Computed values

When Y/W co-substituted Hf$_{0.5}$Zr$_{0.5}$O$_{2}$ (monoclinic, P21/c) with cation fractions of 6.25% and 3.12%, respectively (stress-free, one quasi-random Zr15Hf14Y2WO64 cell) is calculated with HSE06 on r²SCAN+rVV10 geometries (remark: not checked against measurements), the relative energy with respect to the ferroelectric Pca2_1 phase is -56.4 meV per formula unit.
We ran r2SCAN on monoclinic (P21/c) ZrO$_{2}$ with Sc on 6.25% of cation sites and H on 3.12% of anion sites (stress-free, one quasi-random Zr30Sc2O62H2 cell) (remark: not checked against measurements) and found that its relative energy with respect to the ferroelectric Pca2_1 phase is -55.3 meV per formula unit.
When Sr/Nb co-substituted HfO$_{2}$ (monoclinic, P21/c) with cation fractions of 6.25% and 12.5%, respectively (stress-free, one quasi-random Hf26Nb4Sr2O64 cell) is calculated with r²SCAN+rVV10 (remark: not checked against measurements), the relative energy with respect to the ferroelectric Pca2_1 phase is -55.7 meV per formula unit.
We ran HSE06 on r²SCAN+rVV10 geometries on Tb-doped tetragonal (P42/nmc) Hf$_{0.5}$Zr$_{0.5}$O$_{2}$ with Tb on 18.8% of cation sites and compensating vacancies on 4.69% of O sites (stress-free, one quasi-random Hf13Zr13Tb6O61 cell) (remark: the same calculation in r2SCAN+rVV10 missed its lab check; the polar phase is strongly distorted; a more distorted form of the stress-free polar phase is lower; the tetragonal cell is distorted, and is tetragonal only on average; nearer to cubic than to tetragonal) and found that its relative energy with respect to the ferroelectric Pca2_1 phase is -73.3 meV per formula unit.
We ran PBEsol on strontium-doped tetragonal HfO$_{2}$ (P42/nmc), 3.12% of cation sites, with O vacancies on 1.56% (compensating) plus 3.12% (uncompensated) of O sites (stress-free, one quasi-random Hf31SrO61 cell) (remark: the same calculation in r2SCAN+rVV10 missed its lab check; the tetragonal cell is distorted, and is tetragonal only on average) and found that its relative energy with respect to the ferroelectric Pca2_1 phase is 34.5 meV per formula unit.
When monoclinic (P21/c) ZrO2 with Sr on 3.12% of the cation sites and W on 3.12% of the cation sites (stress-free, one quasi-random Zr30SrWO64 cell) is calculated with PBEsol (remark: not checked against measurements), the relative energy with respect to the ferroelectric Pca2_1 phase is -43.6 meV per formula unit.
We ran LDA on HfO$_{2}$ in the tetragonal P42/nmc phase with 3.12% barium and 3.12% molybdenum substitution on the cation sublattice (stress-free, one quasi-random Hf30BaMoO64 cell) (remark: the same calculation in r2SCAN+rVV10 missed its lab check) and found that its relative energy with respect to the ferroelectric Pca2_1 phase is 35.3 meV per formula unit.
We ran r²SCAN+rVV10 on tetragonal (P42/nmc) HfO2 with Tb on 6.25% of the cation sites and compensating vacancies on 1.56% of the O sites (stress-free, one quasi-random Hf30Tb2O63 cell) (remark: this method missed its lab check) and found that its relative energy with respect to the ferroelectric Pca2_1 phase is 40.1 meV per formula unit.
We ran LDA on monoclinic (P21/c) HfO$_{2}$ with La on 6.25% of cation sites and H on 3.12% of anion sites (stress-free, one quasi-random Hf30La2O62H2 cell) (remark: not checked against measurements) and found that its relative energy with respect to the ferroelectric Pca2_1 phase is -18.8 meV per formula unit.
When HfO$_{2}$:Al,H (Pbcn, Al cation fraction 6.25%, H anion fraction 3.12%) (stress-free, one quasi-random Hf30Al2O62H2 cell) is calculated with PBEsol (remark: not checked against measurements), the relative energy with respect to the ferroelectric Pca2_1 phase is 58.8 meV per formula unit.
When Sc/Mo co-substituted HfO$_{2}$ (monoclinic, P21/c) with cation fractions of 6.25% and 3.12%, respectively (stress-free, one quasi-random Hf29Sc2MoO64 cell) is calculated with PBEsol (remark: not checked against measurements), the relative energy with respect to the ferroelectric Pca2_1 phase is -59.5 meV per formula unit.
We ran PBEsol on antipolar orthorhombic (Pbca) HfO2 with Sc on 6.25% of the cation sites and W on 3.12% of the cation sites (stress-free, one quasi-random Hf29Sc2WO64 cell) (remark: not checked against measurements) and found that its relative energy with respect to the ferroelectric Pca2_1 phase is -14.6 meV per formula unit.